Calculated properties

HISS predicts that La5Pb3Se in P63/mcm has a density of states within about 0.4 eV of the Fermi level of 0.509 states/eV per atom. r²SCAN predicts that a substitutional Mn impurity at the Ni site (site 3 of 3) in WNi<sub>7</sub> in #187 (site fraction 1/21) (remark: doubtful: the cells may be in different spin or electronic states, so their differences needn't come from the stated change) has a substitution energy of 0.0 eV.